methylated a-SiO2 representing SiOCH, with surface densities of 2.8 nm⁻² for Si-CH3 and 1.4 nm⁻² for OH, CF3COOH adsorbed, cell footprint 1.45 nm² by optB88-vdW//r2SCAN+rVV10 (remark: not checked against measurements; one patch of a glass that a learned potential made; the slab may have a lower form) -> energy change on adsorption of the intact molecule (negative if bound) -0.88 eV